{"compound": "orthorhombic TiSi₂", "space_group": "Cmcm, no. 63", "system": "vacancy-mediated migration of scandium, Ti-site substitution plus Ti vacancy, a < c < b cell convention, element-rich limits at the elemental phases or spontaneous vacancy onset, ignoring other compounds", "method": "PBEsol on r²SCAN geometries", "remark": "the same calculation in r2SCAN missed its lab check; an upper bound; diffusion in real samples may be far faster", "Ti-rich activation energy for diffusion via equilibrium vacancies [eV]": 7.96, "Si-rich activation energy for diffusion via equilibrium vacancies [eV]": 5.95}
{"compound": "hexagonal Ti₂AlC", "space_group": "P6₃/mmc, no. 194", "system": "vacancy-mediated migration of zinc, substituting for Al, as a complex with a vacant Al site", "method": "RPBE on r²SCAN geometries", "remark": "the same calculation in r2SCAN missed its lab check; diffusion in real samples may be far faster", "activation energy of diffusion with equilibrium vacancies, referenced to bulk Al [eV]": 3.51}
{"compound": "cubic HfC", "space_group": "Fm3̄m, no. 225", "system": "hafnium vacancy (V_Hf) diffusion, self-diffusion, chemical potentials bounded by the elemental phases or spontaneous vacancy formation, competing compounds not considered", "method": "DFT-r2SCAN", "remark": "this method missed its lab check; a lower path may be missing; diffusion in real samples may be far faster", "Hf-rich activation energy for diffusion via equilibrium vacancies [eV]": 13.23, "C-rich activation energy for diffusion via equilibrium vacancies [eV]": 11.78}
{"compound": "RhAl", "space_group": "Pm-3m", "system": "Nb migration by the vacancy mechanism, on Rh's site, paired with a vacancy of Rh, rich limits set by the pure elements or spontaneous vacancies, ignoring other compounds", "method": "RPBE on r²SCAN geometries", "remark": "the same calculation in r2SCAN missed its lab check; an upper bound; diffusion in real samples may be far faster", "Rh-rich activation energy for diffusion via equilibrium vacancies [eV]": 4.72, "Al-rich activation energy for diffusion via equilibrium vacancies [eV]": 3.14}
{"compound": "cubic Ni₃Si", "space_group": "Pm3̄m, no. 221", "system": "vacancy-mediated migration of potassium, substitutional on the Ni site, paired with a Ni vacancy, chemical potentials limited by the elemental phases or spontaneous vacancy formation, competing compounds neglected", "method": "RPBE on r²SCAN geometries", "remark": "the same calculation in r2SCAN missed its lab check; diffusion in real samples may be far faster", "Ni-rich activation energy for diffusion via equilibrium vacancies [eV]": 1.87, "Si-rich activation energy for diffusion via equilibrium vacancies [eV]": 1.30}
{"compound": "hexagonal TiB₂", "space_group": "P6/mmm, no. 191", "system": "vacancy-mediated migration of hafnium, substitutional on the Ti site, paired with a Ti vacancy, chemical potentials limited by the elemental phases or spontaneous vacancy formation, competing compounds neglected", "method": "RPBE on r²SCAN geometries", "remark": "the same calculation in r2SCAN missed its lab check; may not be converged with the cell's size; diffusion in real samples may be far faster", "Ti-rich activation energy for diffusion via equilibrium vacancies [eV]": 11.22, "B-rich activation energy for diffusion via equilibrium vacancies [eV]": 8.11}
{"compound": "cubic TiC", "space_group": "Fm3̄m, no. 225", "system": "vacancy-mediated migration of cadmium, substitutional on the C site, paired with a C vacancy, chemical potentials limited by the elemental phases or spontaneous vacancy formation, competing compounds neglected", "method": "RPBE on r²SCAN geometries", "remark": "the same calculation in r2SCAN missed its lab check; diffusion in real samples may be far faster", "Ti-rich activation energy for diffusion via equilibrium vacancies [eV]": 2.79, "C-rich activation energy for diffusion via equilibrium vacancies [eV]": 3.29}
{"compound": "OsAl", "space_group": "Pm-3m", "system": "K migration by the vacancy mechanism, on Os's site, paired with a vacancy of Os, rich limits set by the pure elements or spontaneous vacancies, ignoring other compounds", "method": "DFT-r2SCAN", "remark": "this method missed its lab check; an upper bound; diffusion in real samples may be far faster", "Os-rich activation energy for diffusion via equilibrium vacancies [eV]": 3.87, "Al-rich activation energy for diffusion via equilibrium vacancies [eV]": 2.99}
{"compound": "cubic NiAl", "space_group": "Pm3̄m, no. 221", "system": "vacancy-mediated migration of potassium, substitutional on the Al site, paired with an Al vacancy, chemical potentials limited by the elemental phases or spontaneous vacancy formation, competing compounds neglected", "method": "DFT-r2SCAN", "remark": "this method missed its lab check; diffusion in real samples may be far faster", "Ni-rich activation energy for diffusion via equilibrium vacancies [eV]": 2.56, "Al-rich activation energy for diffusion via equilibrium vacancies [eV]": 3.62}
{"compound": "Nb2N", "space_group": "P-31m", "system": "Mg migration by the vacancy mechanism, on Nb's site, paired with a vacancy of Nb, rich limits set by the pure elements or spontaneous vacancies, ignoring other compounds", "method": "RPBE on r²SCAN geometries", "remark": "the same calculation in r2SCAN missed its lab check; diffusion in real samples may be far faster", "Nb-rich activation energy for diffusion via equilibrium vacancies [eV]": 5.70, "N-rich activation energy for diffusion via equilibrium vacancies [eV]": 4.48}
{"compound": "cubic Ag", "space_group": "Fm3̄m, no. 225", "system": "silver vacancy (V_Ag) diffusion, diffusion of the material's own atoms", "method": "DFT-r2SCAN", "diffusion activation energy at the equilibrium vacancy concentration [eV]": 1.45}
{"compound": "tetragonal NbAl₃", "space_group": "I4/mmm, no. 139", "system": "vacancy-mediated migration of potassium, substitutional on the Al site, paired with an Al vacancy, chemical potentials limited by the elemental phases or spontaneous vacancy formation, competing compounds neglected", "method": "PBEsol on r²SCAN geometries", "remark": "the same calculation in r2SCAN missed its lab check; an upper bound; diffusion in real samples may be far faster", "Nb-rich activation energy for diffusion via equilibrium vacancies [eV]": 3.26, "Al-rich activation energy for diffusion via equilibrium vacancies [eV]": 3.82}